Simulation summary

* (100)-oriented inverse perovskite Ba3GeO surface (space group Pnma), 15.1 Å film: r2SCAN meta-GGA surface formation energy 0.46 J m⁻²
* TiZrTaSe6 (space group R3), 2D sheet, 2 layers: r2SCAN+D3(BJ) calculated band gap 0.00 eV
* Ta4W3Mo4 (space group C2/m), neutral Ta-on-Mo antisite (next to 3 Mo, 2 Ta and 3 W), 44-atom cell: rev-vdW-DF2 electronic density of states near the Fermi level (within about 0.4 eV) 0.565 states/eV per atom
* (010)-oriented Mg4La2PtPd surface (space group Amm2), 4.3 Å film: HISS (remark: doubtful) work function φ 2.74 eV
* TaSi3C4 (space group P3m1), B(Si) (site 2 of 3), 1 in 12: GGA-PBEsol energy of substitution 1.25 eV
* MgSc2In (space group Fm-3m), Zn(Mg), 1 in 8: SG4 electronic density of states near the Fermi level (within about 0.4 eV) 0.788 states/eV per atom
* CoPd5 (space group R32), Ir(Co), 1 in 4: GGA-PBEsol lattice parameter along the a axis 4.696 angstrom, c lattice constant 13.37 angstrom, average of the 12 shortest interatomic distances from the doping site 2.731 angstrom, relative change in mean atomic volume 0.783 %
* (11-20)-oriented SrPd2In surface (space group P63/mmc), 9.2 Å film: GGA-PBEsol (remark: doubtful) electronic density of states near the Fermi level (within about 0.2 eV) 0.403 states/eV per atom
* (010)-oriented NiCu2Sn4 surface (space group C2/m), 6.2 Å film: HSE12 electronic density of states near the Fermi level (within about 0.2 eV) 0.365 states/eV per atom
* InGa3P2As2 (space group Cm), (010) surface, 8.0 Å film: GGA-PBEsol ionisation energy 5.14 eV
* Ca5SbP2 (space group Fmmm), Se(P), 1 in 8: r2SCAN meta-GGA lattice parameter along the a axis 11.25 angstrom, unit-cell edge length b 11.24 angstrom, c lattice constant 13.74 angstrom, average of the 8 shortest interatomic distances from the doping site 3.063 angstrom, relative change in mean atomic volume 0.358 %
* La2Rh2Au (space group P4/mbm), V(Au)^×, 30-atom cell, from the pure elements: PET-OMAD-S (machine-learned potential) formation energy 1.49 eV
* MgHfZr3N5 (space group Cm): MACE-MPA-0 (machine-learned potential) Hill shear modulus 133.1 GPa, VRH-averaged elastic modulus E 332.3 GPa, frequency of the highest optical mode at Γ in the computed cell 465.0 cm^-1, mixing energy relative to MgHf4N5 and MgZr4N5 in the I4/m structure -0.762 meV per atom, Poisson's ratio ν_H in the Hill approximation 0.248, polycrystalline longitudinal sound velocity 7.179 km s⁻¹
* (10-10)-oriented Sr5Mg surface (space group P-62m), 6.1 Å film: GGA-PBEsol calculated band gap 0.00 eV
* Fe5Co3B4 (space group Cm), V(Co)^× (next to 4 B, 4 Co and 7 Fe), 36-atom cell: HSE06 hybrid DFT electronic density of states near the Fermi level (within about 0.4 eV) 0.277 states/eV per atom, spin polarization near the Fermi level -13.94 %, net spin magnetic moment per cell 52.53 μB, largest atomic spin magnetic moment 3.190 μB
* (100)-oriented Zr3CP surface (space group Cmcm), 6.9 Å film: vdW-DF3-opt2 electronic density of states near the Fermi level (within about 0.2 eV) 0.848 states/eV per atom
* SrCaPtAl (space group R3m): GGA-PBEsol electronic density of states near the Fermi level (within about 0.4 eV) 0.777 states/eV per atom
* CdZn2S3 (space group Imm2), Zn(Cd)^×, 30-atom cell: r2SCAN meta-GGA average nearest-neighbor outward relaxation at the defect site -0.160 angstrom, maximum atomic displacement in the host lattice 0.169 angstrom
* Cu2Sb2Se5 (space group C2/m), 2D sheet, 1 layer: r2SCAN meta-GGA (remark: doubtful: it includes the strain energy of another functional's geometry) ΔH_f -0.15 eV/atom
* Mg2Pb2Se3Te (space group P1): r2SCAN meta-GGA atomic volume 27.0 Å³ per atom
* Ti2SnO6 (space group P-31m): WC harmonic mean of the directional hole effective masses 1.331 m₀
* LiInF3, (001) slab, about 13 Å thick (on the ordered crystal's own axes), with Ga for the outermost In: WC electronic density of states near the Fermi level (within about 0.2 eV) 0.358 states/eV per atom
* Ti3CuGa3 (space group C2/m): GGA-PBEsol min. optical phonon freq. at Γ (imag. as negative) 79.20 cm^-1
* ZrInSeS (space group R3m), (11-20) surface, 5.4 Å film: HSE06 hybrid DFT calculated band gap 0.00 eV
* (0001)-oriented Rh2NiAl4 surface (space group R-3m), 20.0 Å film: SevenNet-l3i5 (machine-learned potential) surface formation energy 1.24 J m⁻²
* Ga2TeS (space group P2/m): rev-vdW-DF2 atomic volume 26.3 Å³ per atom
* PtPd2Cu (space group Cmcm): r2SCAN meta-GGA lattice parameter along the a axis 7.637 angstrom, unit-cell edge length b 7.759 angstrom, c lattice constant 3.851 angstrom, mass per unit volume 13.72 g cm⁻³, average nearest-neighbor distance 2.673 angstrom, minimum nearest-neighbour distance 2.669 angstrom
* Mg3Rh2NiIn3 (space group P-62m): SevenNet-l3i5 (machine-learned potential) ΔH_f -0.34 eV/atom
* cesium graphite (space group P6/mmm): GGA-PBEsol (remark: doubtful) c lattice constant 5.899 angstrom
* (110)-oriented Sc2PdCuAl4 surface (space group Amm2), 8.8 Å film: optB86b-vdW work function φ 4.43 eV
* Hf2Co2Au (space group P4/mbm): PET-OMat-S (machine-learned potential) atomic volume 15.9 Å³ per atom
* K3H2F (space group I4/mmm), Cl(F), 1 in 9: r2SCAN meta-GGA energy of substitution 1.59 eV